Bi₂AuAgO₄ in C2/m, No. 12 was studied in DFT-HSE06, where its volume equals 18.5 Å³/atom.

Within DFT-r2SCAN, InGa4P2Sb3 in R3m (at 4 GPa) (remark: without LO-TO splitting) is found to have a highest zone-center phonon of 377 cm-1.